DFT results

Task: estimate the r2SCAN result for an O atom (bonded to 2 In, 1 Ga and 1 Zn; 2.90 Å from the defect) at an O vacancy holding two H (charge +2; as one H on metal and a hydroxyl; the missing O was bonded to 2 In and 2 Zn; nearest metals In at 2.0 Å, In at 2.2 Å, Zn at 2.2 Å, Zn at 2.3 Å and Ga at 3.4 Å) in underdense amorphous InGaZnO4 of density 5.24 g/cm³ (remark: not checked against measurements; a learned potential made the glass; without the cell's charged background, about 0.2 eV higher per unit of positive charge; with the core hole its sign may differ).
Answer: O 1s XPS binding energy shift (initial-state approximation) referenced to the mean of all O sites in the defect-free film 0.54 eV and initial-state O 1s core-level binding energy shift relative to the same atom in the defect-free structure 0.33 eV